First-principles data

1. stannite CZTS, sodium incorporated on the zinc sublattice, sublattice concentration 1/4: HSE06 computed largest spacing between adjacent energy levels near the Fermi level 1.256 eV, computed E<sub>gap</sub> (HOMO-LUMO) 0.000 eV
2. bandylite (H<sub>4</sub>CuBO<sub>4</sub>Cl): r2SCAN+D3(BJ) highest spin moment of any atom 0.750 μ_B
3. intermetallic NiCu<sub>3</sub> (I4/mmm), (100)-oriented surface, film thickness 8.9 Å: WC density of electronic states g(E) within roughly 0.2 eV on either side of the Fermi level 0.514 states/eV per atom
4. scandium monoselenide (P6<sub>3</sub>/mmc), (11-20)-oriented surface, film thickness 7.5 Å: vdW-DF-cx E<sub>vac</sub> − E<sub>F</sub> 3.36 eV
5. scandium silver titanium sulfide (ScAgTiS<sub>4</sub>) (Imma), gallium incorporated on the titanium sublattice, sublattice concentration 1/4: MACE-MPA-0 (machine-learned potential) ΔE<sub>sub</sub> 2.79 eV
6. TiSnS<sub>3</sub>Se, neutral tin vacancy in a sheet, 36-atom supercell, referenced to the pure elements: r²SCAN ΔE<sub>f</sub> 2.82 eV
7. tin gallium oxide (SnGa<sub>2</sub>O<sub>4</sub>) (Ama2): r²SCAN length of lattice vector a 8.458 Å, lattice parameter b 9.566 Å, c-axis lattice parameter 5.160 Å
8. magnesium mercury zinc telluride (Mg<sub>2</sub>HgZnTe<sub>4</sub>) (P3m1), (11-20)-oriented surface, film thickness 6.7 Å: r²SCAN computed energy band gap 2.22 eV
9. intermetallic Ba<sub>4</sub>SrAu<sub>5</sub> (P4/mmm), (110)-oriented surface, film thickness 11.0 Å: r²SCAN density of electronic states g(E) within roughly 0.2 eV on either side of the Fermi level 0.876 states/eV per atom
10. Ba<sub>2</sub>NiB<sub>2</sub>O<sub>6</sub> (C2/m), (100)-oriented surface, film thickness 12.3 Å: r²SCAN surface energy σ 0.79 J m-2
11. cesium rubidium chromium fluoride (Cs<sub>2</sub>RbCrF<sub>6</sub>) (Fm-3m): vdW-DF (remark: doubtful: it includes the strain energy of another functional's geometry) energy of mixing ΔE<sub>mix</sub> (reference states: Rb<sub>3</sub>CrF<sub>6</sub> and Cs<sub>3</sub>CrF<sub>6</sub>, both in space group Fm-3m) -32.99 meV/atom
12. intermetallic TaMo<sub>15</sub> (Pm-3m), tungsten incorporated on the molybdenum sublattice (site 2 of 4), sublattice concentration 1/30: r²SCAN ΔE<sub>sub</sub> 0.00 eV
13. intermetallic Au<sub>5</sub>Ag<sub>7</sub> (Pmm2), neutral interstitial gold, 36-atom supercell, Ag-rich conditions: r²SCAN ΔE<sub>f</sub> 3.45 eV
14. Au2Cu2SnSb (I4mm): r²SCAN E<sub>f</sub> -0.03 eV per atom
15. lanthanum palladium boride (La<sub>2</sub>Pd<sub>6</sub>B) (P-3m1), (0001)-oriented surface, film thickness 10.6 Å: HSE12s E<sub>vac</sub> − E<sub>F</sub> 3.61 eV
16. Ag2Zn2Sn (P4/mbm): HSE12s density of electronic states g(E) within roughly 0.2 eV on either side of the Fermi level 0.307 states/eV per atom
17. copper indium oxide (Cu<sub>6</sub>InO<sub>8</sub>) (Fm-3m): r2SCAN+D3(BJ) E<sub>f</sub> -0.87 eV per atom
18. Hf<sub>5</sub>C<sub>4</sub>N (Immm), (010)-oriented surface, film thickness 6.9 Å: PET-OMat-S (machine-learned potential) surface energy σ 1.67 J m-2
19. beta-zinc molybdate, magnesium incorporated on the zinc sublattice, sublattice concentration 1/8: MS-B86bl (remark: doubtful: it includes the strain energy of another functional's geometry) ΔE<sub>sub</sub> -3.23 eV
20. francium rubidium silver antimonide (FrRb<sub>2</sub>Ag<sub>3</sub>Sb<sub>2</sub>) (R-3m), neutral antisite antimony on the silver sublattice, 32-atom simulation cell: rVV10 (remark: doubtful: the moment doesn't fit the electron count, so bands are partly filled on this k-mesh) total magnetic moment per cell 0.866 μ_B, highest spin moment of any atom 0.148 μ_B
21. magnesium cadmium selenide (MgCdSe<sub>2</sub>) (Pmc2<sub>1</sub>), neutral selenium vacancy (site 2 of 2), 32-atom simulation cell: HSE06 computed largest spacing between adjacent energy levels near the Fermi level 2.676 eV, computed E<sub>gap</sub> (HOMO-LUMO) 2.676 eV
22. AlB<sub>5</sub>P<sub>5</sub>As (Pm), neutral phosphorus vacancy (site 2 of 5), 24-atom supercell, referenced to the pure elements: LDA (remark: doubtful: it includes the strain energy of another functional's geometry) ΔE<sub>f</sub> 4.75 eV
23. intermetallic VCu<sub>2</sub>, (101) thin film, ~10 Å thick ({331} of the parent cubic lattice), outermost Cu replaced by Ag: PBEsol E<sub>vac</sub> − E<sub>F</sub> 4.53 eV
24. magnesium scandium cobalt boride (MgScCo<sub>4</sub>B<sub>4</sub>) (P4/mmm), neutral antisite boron on the cobalt sublattice, 40-atom supercell, referenced to the pure elements: PBEsol ΔE<sub>f</sub> 1.67 eV